gaseous W(O)Me, name: methyloxotungsten by binary-encounter-Bethe (BEB) theory on G0W0 levels//ωB97X-D3(BJ) (remark: not checked against measurements) → total ionization cross section at an incident electron energy of 50 eV 10.2 Å², total ionization cross section at an incident electron energy of 70 eV 10.7 Å², total ionization cross section at an incident electron energy of 100 eV 10.4 Å², total ionization cross section at an incident electron energy of 200 eV 8.28 Å², total ionization cross section at an incident electron energy of 500 eV 4.90 Å², total ionization cross section at an incident electron energy of 1000 eV 2.98 Å²
gaseous GaH2(AsH3), name: (arsine)dihydridogallium by binary-encounter-Bethe (BEB) theory on G0W0 levels//ωB97X-D3(BJ) (remark: not checked against measurements) → total ionization cross section at an incident electron energy of 50 eV 9.94 Å², total ionization cross section at an incident electron energy of 70 eV 9.97 Å², total ionization cross section at an incident electron energy of 100 eV 9.30 Å², total ionization cross section at an incident electron energy of 200 eV 7.12 Å², total ionization cross section at an incident electron energy of 500 eV 4.22 Å², total ionization cross section at an incident electron energy of 1000 eV 2.62 Å²